First-principles data

* rhombohedral Na$_2$TaNbO$_6$ (space group R3): LDA (remark: doubtful: it includes the strain energy of another functional's geometry) ΔE$_{mix}$ vs. R$\bar{3}$ NaNbO$_3$ and R$\bar{3}$ NaTaO$_3$ 0.921 meV/atom